compound, symmetry, method, volume [Å³/atom]
CoRhMnSi, F-43m, PET-OMat-S (machine-learned potential), 12